CaSrF₄ (space group R3̄m), (112̄0)-oriented surface, 7.9 Å thick layer | HSE06@PBE | theoretical smallest direct gap 7.619 eV
InAuSb₂ (space group P3m1), substitutional Ga impurity at the Au site (Ga_Au), 1/9 substitution | r²SCAN | lattice constant a 4.371 Å | lattice constant c 7.692 Å | mean distance from the doped site to its 4 nearest neighbours 2.699 Å | change in volume per atom 0.344 %
RuCuAl₄ (space group R3̄m), substitutional Si impurity at the Al site (Si_Al) (4-fold site), 1/16 substitution | GGA-PBEsol | substitution energy -0.1 eV
CoPtSi4 (space group P4/mmm) | GGA-PBEsol | density of states within about 0.4 eV of the Fermi level 0.237 states/eV per atom
BaNbS₃ (space group P6₃/mmc), substitutional Bi impurity at the Nb site (Bi_Nb), 1/6 substitution | r²SCAN (remark: doubtful: the average over energy may be far from the value at the Fermi level itself, and can even change the other way) | density of states within about 0.4 eV of the Fermi level 0.088 states/eV per atom
Mo₄Se₇S (space group R3m), sheet, 1L | HSE06@PBE | theoretical band gap 1.9 eV
EuGe2 (space group P6/mmm) | GGA-PBE | lattice constant a 4.417 Å | lattice constant c 4.195 Å | density 6.965 g/cm³ | mean distance to the nearest neighbour 2.801 Å | shortest distance between two atoms 2.550 Å [expt.: EuGe2 (hexagonal, EuGe2 type, P-3m1): density 6.67 g/cm³ (pycnometry)]
In₃AlO₆ (space group R3) | SevenNet-0 (machine-learned potential) | shear modulus (Hill average) 64.17 GPa | Young's modulus (Hill average) 169.8 GPa | elastic constant C11 278.1 GPa | elastic constant C12 141.5 GPa | elastic constant C13 103.7 GPa | elastic constant C33 212.4 GPa
SrPdCdGa₂ (space group P4/nmm) | GGA-PBE (remark: doubtful: it includes the strain energy of another functional's geometry) | formation energy -0.5 eV/atom
NbW₂GeSi₅ (space group Cm), neutral Si vacancy (V_Si) (site 5 of 5), relative to the pure elements, supercell of 27 atoms | GGA-PBEsol | formation energy 3.2 eV
RuPtGeSi (space group P2₁), (001)-oriented surface, 9.9 Å thick layer | HSE | theoretical band gap 0.0 eV
Mo₄SSeTe₆ (space group Pm), sheet, 1L | LDA (remark: doubtful: it includes the strain energy of another functional's geometry) | formation energy -0.3 eV/atom
CdI₂ (space group R3m), sheet, number of layers: 2 | PBE+D3(BJ) | hole mass (harmonic mean over directions) 0.631 m_e
W₂MoGe₂Si₄ (space group Fmm2), (100)-oriented surface, 6.9 Å thick layer | r²SCAN | density of states within about 0.2 eV of the Fermi level 0.692 states/eV per atom
NaLiN₂O₆ (space group R3̄) | GGA-PBEsol | density 2.367 g/cm³ | mean distance to the nearest neighbour 1.461 Å | lattice constant a 4.878 Å | lattice constant c 15.73 Å | mean distance from Na to its 6 nearest neighbours 2.398 Å | mean distance from Li to its 6 nearest neighbours 2.124 Å
MoS₂, sheet | HSE06@PBE | theoretical band gap 2.3 eV
CsTlP₂S₆ (space group Imm2), (100)-oriented surface, 10.6 Å thick layer | MACE-MPA-0 (machine-learned potential) | surface energy 0.1 J/m2
AgCu₃O₂, (0001) film, approximately 12 Å thick, indexed in the ordered unit cell, with Se on the outermost O sites | HSEsol | theoretical band gap 2.1 eV
Au2O3 (space group Fdd2) | GGA-PBE | theoretical band gap 0.9 eV
InGaSSe (space group P3m1), sheet, 3 layers | optB88-vdW (remark: doubtful) | ionization potential 5.7 eV
CuAgO (space group Cmme) | MACE-MPA-0 (machine-learned potential) | shear modulus (Hill average) 3.98 GPa | Young's modulus (Hill average) 11.73 GPa | Poisson's ratio (Hill average) 0.472 | longitudinal speed of sound in a polycrystal 3.390 km/s | transverse speed of sound in a polycrystal 0.778 km/s | elastic Debye temperature 105.5 K
K₁₀Au₂As₃P (space group P3m1) | PET-OMAD-S (machine-learned potential) | volume 33 Å³/atom
BaBiO₂Br (space group I4mm), (100)-oriented surface, 6.1 Å thick layer | HSE | theoretical band gap 2.5 eV
SnGeO4 (space group Cmmm), (100) surface, 6.5 Å film | PBE+D3 (remark: doubtful: it includes the strain energy of another functional's geometry) | surface energy 1.1 J/m2